Simulation summary

We ran PBE on the (010) surface of orthorhombic titanium silicide TiSi in Cmmm (8.2 Å film) and found that its average DOS within approximately ±0.2 eV of the Fermi level is 0.875 states/eV per atom.